DFT results

Calculations on orthorhombic Sc2SnSe4 (Cmcm, No. 63) with r2SCAN+SOC yield a magnitude of the valence-band spin splitting of 0.00 meV, a k-linear spin-splitting coefficient of the valence band of 0.00 eV Å, a conduction-electron spin splitting of 0.00 meV and a conduction-band spin-splitting coefficient α of 0.00 eV Å.